Calculated properties

CsK3Ag2SbBi (Pm) by HSE06 (remark: doubtful: it includes the strain energy of another functional's geometry) → energy relative to the composition-weighted average of K4Ag2SbBi and Cs4Ag2SbBi in their Amm2 forms 10.67 meV/atom